DFT results

We ran PET-MAD-S 1.6 (machine-learned potential) on Bi1 Co1 Sb1 Y6 (P-6, hexagonal) ((10-10) biaxial strain, ε = +3%) and found that its E(ε) − E(0) is 10.80 meV atom⁻¹ and its average in-plane stress (tensile positive) is 2.335 GPa. When As1 Au2 P1 Sr2 (P-6m2, hexagonal) is calculated with r2SCAN, the cell parameter a is 4.419 Å, the unit-cell parameter c is 8.518 Å, the density is 7.782 g/cm³, the mean nearest-neighbour (NN) spacing is 2.801 Å, the shortest bond length from Sr to its first coordination sphere is 3.300 Å and the distance from strontium to the furthest atom in its first coordination sphere is 3.347 Å.